Computed values

## α-cristobalite SiO2(101) with 4.9 single silanols per nm², band of the antisymmetric Si-O stretch of O bonded to two Si (one mode per cell) at the reacting site after the step O-SiMe3* + SiCl4 → O-SiCl3* + SiMe3Cl (earlier: SiMe3(NMe2) binds at O-H and loses NMe2 as HNMe2), 1.6 nm² cell
r2SCAN+rVV10 results
remark: such values missed their lab check in r2SCAN+rVV10; the product may have lower forms
band position (harmonic approximation): 1137 1/cm
harmonic frequency of the deuterated isotopologue (D replacing H): 1137 1/cm